Q: What does DFT-r2SCAN give for Cd3 Ga3 V1 (R3̄m, rhombohedral)?
A: The C33 is 143.5 GPa, the C44 is 35.07 GPa, the Poisson's ratio (Voigt–Reuss–Hill average) is 0.269, the polycrystalline longitudinal sound velocity is 4.435 km s⁻¹, the speed of sound (shear waves, polycrystal) is 2.492 km s⁻¹ and the θ_D from elastic constants is 310.7 K.

Task: estimate the DFT-PBEsol result for Hf2ZrIr9 (P4/mmm).
Answer: C33 440.4 GPa, C44 227.3 GPa and Poisson's ratio (Voigt–Reuss–Hill average) 0.270